Formula & Space group & Theory & Volume per atom [Å³ per atom] \\
\hline
hexagonal TaAu$_3$ & P6$_3$/mmc, No. 194 & PBEsol & 17.1 \\